Task: estimate the PET-OMat-S (machine-learned potential) result for cadmium diarsenide (space group I4<sub>1</sub>22) (-4.5% biaxial strain in the (110) plane) (remark: without LO-TO splitting).
Answer: highest-frequency Γ mode without LO–TO splitting 250 cm-1

Task: estimate the MACE-MPA-0 (machine-learned potential) result for Be<sub>2</sub>Hg<sub>2</sub>S<sub>5</sub>Zn (space group I-4m2) (remark: without LO-TO splitting).
Answer: highest-frequency Γ mode without LO–TO splitting 515 cm-1

Q: What does SevenNet-0 (machine-learned potential) give for CoIrSnTi (space group I-4m2) (remark: doubtful: it relaxed to a cell whose proportions differ from the given one's by over 8%; without LO-TO splitting)?
A: The highest-frequency Γ mode without LO–TO splitting is 184 cm-1.

Task: estimate the PET-OMat-S (machine-learned potential) result for Ca2AuP (space group Fm-3m) (remark: without LO-TO splitting).
Answer: highest-frequency Γ mode without LO–TO splitting 187 cm-1